monoclinic Sb$_{4}$As$_{3}$I$_{3}$ (space group Cm) (ε_[001] = +4.5%, uniaxial) was studied in PBE+D3(BJ), where its DOS near E$_{F}$ (about ±0.2 eV) equals 0.199 states/eV per atom, its energy difference ΔE with respect to the unstrained lattice equals 6.741 meV atom⁻¹ and its uniaxial stress (+ tensile, − compressive) equals 1.698 GPa.

monoclinic SnGe$_{3}$S$_{2}$Se$_{2}$ (space group Pm) (-1.6% (001) biaxial strain) was studied in DFT (LDA), where its computed min. direct gap equals 0.697 eV.

Mg4SeTe3 (space group P3m1) was studied in HSE06@PBE, where its computed band-gap energy equals 2.70 eV.

rhombohedral zirconium(I) chloride (space group R-3m) was studied in DFT (LDA), where its DOS at the Fermi level equals 0.305 states/eV per atom and its mean Fermi velocity ⟨v$_{F}$⟩ equals 2.099 10⁵ m/s.

orthorhombic Nb$_{2}$AsP (space group Imm2) (+1.5% uniaxial deformation along [001], cell otherwise fixed) was studied in DFT-PBE (remark: doubtful), where its DOS near E$_{F}$ (about ±0.2 eV) equals 0.210 states/eV per atom.

Within AM05, TaWMo6 (space group Pm) (+0.5% biaxial strain in the (001) plane) is found to have a DOS near E$_{F}$ (about ±0.2 eV) of 0.540 states/eV per atom.

Within DFT-PBE, tetragonal Pt$_{4}$AgLiIn$_{2}$ (space group P4/mmm) is found to have a cell volume per atom of 16.6 A^3/atom.

rhombohedral Ga$_{4}$Se$_{3}$S (space group R3m) (-1.6% (0001) biaxial strain) was studied in BLYP+D3(BJ), where its cell volume per atom equals 23.3 A^3/atom.